First-principles data

[scalar-relativistic MP2] single gas-phase pair of neutral Mg and Ca atoms, collision treated classically, repulsive wall only, lowest state found, as a function of relative translational energy (remark: not checked against measurements; less sure, as one determinant describes the pair poorly): transport cross section at 100 eV = 3.27 Å², transport cross section at 300 eV = 1.63 Å², transport cross section at 1000 eV = 0.722 Å², transport cross section at 3000 eV = 0.305 Å²
[rev-vdW-DF2//r2SCAN+rVV10] α-cristobalite SiO2(101) with 4.9 Si-H per nm², tricarbonyl(trimethylenemethane)ruthenium adsorbed, 1.63 nm² cell (remark: not checked against measurements): adsorption energy for molecular (undissociated) adsorption, negative if favorable = -0.35 eV
[r2SCAN-D4//ωB97X-D3(BJ)] gas-phase DEA pathway of BCl(NH₂) with BCl⁻ as the ionic fragment and NH₂ as the neutral fragment (remark: not checked against measurements): thermochemical reaction threshold ΔE(0 K) = 4.12 eV
[r2SCAN with half a core hole] amorphous-phase InGaZnO₄, O atom (of a hydroxyl; neighbours Ga at 1.91 Å (which has 5 O), In at 2.27 Å (6 O), In at 2.57 Å (6 O); H at 0.982 Å; 0.98 Å from the defect) at interstitial H (charge +1; as a hydroxyl; nearest metals Ga at 2.4 Å, In at 2.5 Å, In at 2.7 Å, In at 2.9 Å and In at 3.0 Å), 1 eV broadening, energies calibrated against the measured ZnO peak (remark: such values missed their lab check; a learned potential made the glass): O K-edge absorption onset at a cross section of 0.25 Mb = 533.42 eV, centroid energy of the O K-edge absorption spectrum between 528 and 548 eV = 540.17 eV, energy of the 1st of 3 peaks in the oxygen K-edge X-ray absorption spectrum = 535.7 eV, O K-edge NEXAFS peak energy (2nd peak out of 3) = 539.7 eV, energy position of peak 3 of 3 in the O K-edge absorption spectrum = 543.9 eV
[DFT-r2SCAN] wurtzite AlN (P63mc), B on Al's site, neutral: off-center displacement of B = 0.04 Å
[RPBE//r2SCAN+rVV10] (111)-oriented bixbyite-phase In₂O₃ with HBr adsorbed on its previously bare surface at an areal density of 3.4 nm⁻², A = 1.78 nm² per surface cell: vacuum level offset between the modified and unmodified surfaces (modified minus unmodified), referenced to the bulk-like region of the slab = 0.88 eV
[DFT-HSE06] indium phosphide, V_In–V_P pair, charge +1, spin 1/2, about Cs symmetry, nucleus: P with 3 In at 2.51 to 2.53 Å, 3.98 Å from the atom with the most spin, mean of 2 alike: spin density integrated over the atom's Voronoi cell = 0.025 electrons, atomic s spin population ρs (PAW sphere) = 0.003 electrons, spin-up minus spin-down p occupation in the atom's PAW sphere = 0.012 electrons
[DFT-r2SCAN] a-In-Ga-O (cation ratio In:Ga = 1:1), O atom (bonded to 2 In and 1 Ga; 2.91 Å from the defect) at an O vacancy (charge +2; the missing O was bonded to 3 In and 1 Ga; nearest metals Ga at 2.0 Å, In at 2.3 Å, In at 2.5 Å, In at 2.7 Å and In at 3.3 Å) (remark: not checked against measurements; a learned potential made the glass; without the cell's charged background, about 0.2 eV higher per unit of positive charge; with the core hole its sign may differ): initial-state O 1s core-level shift (CLS) from the mean O binding energy in the defect-free film = -0.03 eV, O 1s BE shift (initial state only, same atom, defective minus pristine) = 0.13 eV
[DFT-PBEsol] C54 titanium disilicide (No. 70), Ti_Si (remark: not checked against measurements): defect relaxation volume = 5.0 Å³, strain derivative of the formation energy under tensile biaxial strain in the (001) plane = -20 meV/%, strain derivative of the defect formation energy under uniaxial tension along [100] = -20 meV/%
[PBEsol on HSE06 geometries] monoclinic HfO2 (P21/c), interstitial Ti, charge +1, spin 1/2, about Ci symmetry, nucleus: Ti with 6 O at 2.02 to 2.52 Å and 2 Hf at 2.51 Å, part of the defect and with the most spin (remark: transition-metal guests' couplings missed their lab check; much of the isotropic part may be the PAW potential's error; the orbital term is left out, and may be large): ⁴⁷Ti Fermi contact term a_iso = -2.34 MHz
[ωB97M-V/SMD//B3LYP-D4] aqueous Si–N cleavage of the Si(NHSiH₃)₂(OH)-NHSiH₃ cluster model of SiN_x with water as the reactant and H₃PO₄ as the promoter, associative attack at 1 molar etchant, with 3 more water molecules included explicitly (remark: this method missed its lab check; the vibrations don't confirm a saddle): electronic energy of the fifth transition state (Si–O bond breaking) relative to the isolated reactants = -43.0 kJ/mol
[B2GP-PLYP-D3(BJ)//ωB97X-D3(BJ)] gas-phase dissociative ionization e⁻ + ZnMe(OtBu) → ZnMe⁺ + OtBu + 2 e⁻ (remark: not checked against measurements): thermochemical reaction threshold ΔE(0 K) = 11.14 eV
[optB88-vdW//r2SCAN+rVV10] bare Mo(110), reaction C4H10N* → C4H9* + HN* at a full inhibitor layer of butylamine (bound by BuNH2 → C4H10N* + ½ H2; 5.9 per nm²), 1.54 nm² cell (remark: r2SCAN+rVV10 missed its lab check on layers' densities and losses; the products may lie far above their lowest places): reaction energy to the adsorbed products = -0.05 eV
[DFT-PBEsol] polar orthorhombic (Pca21) HfO2 with Ce on 12.5% of the cation sites, with the dopants filling adjacent cation planes in turn, normal to the polar phase's c axis, stress-free, Hf28Ce4O64 cell: a-axis length = 5.264 Å, b lattice parameter = 5.076 Å, c = 5.099 Å
[B2GP-PLYP-D3(BJ)//ωB97X-D3(BJ)] gas-phase ion-pair formation e⁻ + GeMe2 → GeMe⁺ + CH3⁻ + e⁻ (remark: not checked against measurements; a structure keeps a stray imaginary mode): thermochemical reaction threshold ΔE(0 K) = 9.69 eV
[HSE06 (partly with r2SCAN force constants) + T-matrix and Boltzmann transport] zinc-blende GaP (F-43m), Sb on P's site, neutral, 1e20 defects/cm³, 300 K, relaxation-time approximation (remark: the same calculation in r2SCAN missed its lab check): frequency up to which the spectral thermal conductivity integrates to 50% of κ_lat = 1.6 THz, phonon MFP at 50% thermal conductivity accumulation = 450 nm
[ωB97X-D3(BJ)] gaseous F2⁺, doublet, cation of: fluorine: q_Hirshfeld per F atom = 0.50 e, unpaired spin population on each fluorine from Hirshfeld analysis = 0.50
[rev-vdW-DF2] adsorbed layer of Ta atoms on Si-terminated TaSi₂(101̄2), lateral cell area: 1.53 nm²: Φ at 0.7 adsorbates per nm² = 4.57 eV, mean Bader charge per adsorbate at 0.7 per nm² = 0.60 e
[RPBE] Ir_2/W₂N(001), tetragonal β-Mo₂N prototype, unterminated, most stable isomer identified, with any surface reaction (remark: the same calculation in r2SCAN+rVV10 missed its lab check; it reacts with the surface, and a lower structure may well be missing; the surface is metastable, as it has a lower form): cluster binding energy per atom vs. separated adatoms on the surface (positive = bound) = -0.08 eV, formation energy per atom with respect to bulk metal = 0.05 eV, binding energy per atom relative to free atoms (positive = bound) = 6.48 eV
[HSE06 on r2SCAN geometries] a-Ga-Zn-O (cation ratio Ga:Zn = 1:1), Ga atom (neighbours O at 1.92, 1.96, 2.02, 2.08, 2.10 and 2.21 Å; nearest metal Zn at 2.96 Å; 4.66 Å from the defect) at an O vacancy (charge +1; the missing O was bonded to 1 Ga and 2 Zn; nearest metals Zn at 1.7 Å, Ga at 1.9 Å, Zn at 2.1 Å, Ga at 3.1 Å and Ga at 3.4 Å) (remark: not checked against measurements; a learned potential made the glass; this method's Ga and In couplings were 30 to 70% too small in two measured radicals; the isotropic part lacks core polarization; this form is never the stable one in HSE06): isotropic hyperfine coupling a_iso of gallium-69 = 21.2 MHz, principal hyperfine parameter Aii(⁶⁹Ga), smallest by absolute value = 20.3 MHz, intermediate-magnitude principal component of the gallium-69 hyperfine interaction = 20.4 MHz, gallium-69 principal hyperfine parameter A of largest magnitude = 22.9 MHz
[ωB97M-V//ωB97X-D3(BJ)] intermediate of the gas-phase silylation Ir(EtCp)(cod) + SiH4 → Ir(SiH3)(cod) + EtCpH, singlet, whose only reacting bonds are the old Ir-C and the new Ir-Si; EtCpH: 1-ethylcyclopentadiene, cod: 1,5-cyclooctadiene (remark: not checked against measurements): ΔH(298 K) relative to separated reactants = 49.1 kJ/mol
[scalar-relativistic r2SCAN] single gas-phase pair of neutral Cs and Tl atoms, lowest electronic state found, unrestricted calculation: S² expectation value at an internuclear distance of 0.4 Å = 2.01, S² expectation value at an internuclear distance of 0.45 Å = 2.01, S² expectation value at an internuclear distance of 0.5 Å = 2.01, S² expectation value at an internuclear distance of 0.6 Å = 1.01, S² expectation value at an internuclear distance of 0.7 Å = 2.01, S² expectation value at an internuclear distance of 0.8 Å = 6.05
[r2SCAN (VASP)] gallium arsenide (No. 216), Fe_Ga at the (111) intrinsic stacking fault, charge state 0: V_rel (far from the fault) = -0.9 Å³
[rev-vdW-DF2] N(CH₃)₂* → CH₃NCH₂* + H* on the Mo/N-terminated β-Mo₂N(001) surface (remark: this method missed its lab check): activation energy from the adsorbed reactant = 0.49 eV